When an O atom (bonded to 1 In, 1 Ga and 2 Zn; 2.89 Å from the defect) at interstitial H (charge -1; as a hydroxyl; nearest metals Ga at 2.5 Å, Zn at 2.5 Å, Ga at 2.9 Å, Zn at 2.9 Å and Zn at 3.2 Å) in low-density a-InGaZnO4 (ρ = 4.75 g/cm³) is calculated with r²SCAN (remark: such values missed their lab check; a learned potential made the glass; metals trap two of the electrons, and in HSE06 such forms are almost never as stable as charge +1; includes a lasting rearrangement of the glass), the ¹⁷O quadrupole coupling C_Q (eQV_zz/h) is -2.68 MHz and the electric-field-gradient (EFG) asymmetry η is 0.67.